Computed values

Na2HgIn (F-43m) | r2SCAN+rVV10 | G 16 GPa | Young modulus 40 GPa
Ti3Si2N6 (R-3m) | r2SCAN | G 90 GPa | Young modulus 215 GPa